Computed values

| formula | case | functional | remark | result |
|---|---|---|---|---|
| amorphous In-Ga-Zn-O (In:Ga:Zn = 1:3:2) | 96 O atoms, no defects, quench #8 | DFT (r2SCAN) | not checked against measurements; a learned potential made the glass | mean initial-state O 1s binding-energy shift (of the 23 bonded to 2 Ga and 1 Zn, relative to the mean of all) 0.10 eV; mean initial-state O 1s binding-energy shift (of the 5 bonded to 3 Ga, relative to the mean of all) 0.41 eV; mean initial-state O 1s binding-energy shift (of the 4 bonded to 1 Ga and 2 Zn, relative to the mean of all) -0.22 eV; mean initial-state O 1s binding-energy shift (of the 4 bonded to 1 Ga and 3 Zn, relative to the mean of all) 0.08 eV; mean initial-state O 1s binding-energy shift (of the 7 bonded to 2 In and 1 Ga, relative to the mean of all) -0.11 eV; mean initial-state O 1s binding-energy shift (of the 3 bonded to 2 In, 1 Ga and 1 Zn, relative to the mean of all) -0.07 eV |
| amorphous In-Ga-Zn oxide (In:Ga:Zn = 5:1:6) | 14 O atoms (those within 4 Å of the defect) at an O vacancy holding one H (charge -1; as H on metal; the missing O was bonded to 2 In and 1 Ga; nearest metals Ga at 1.6 Å, In at 1.7 Å, In at 2.4 Å, Zn at 3.3 Å and Zn at 3.7 Å) | DFT (r2SCAN) | not checked against measurements; a learned potential made the glass; it may ionize in a larger cell; metals trap two of the electrons, and in HSE06 such forms are almost never as stable as charge +1; without the cell's charged background, about 0.2 eV higher per unit of positive charge | mean initial-state O 1s binding-energy shift (relative to the same atoms without the defect) -0.12 eV |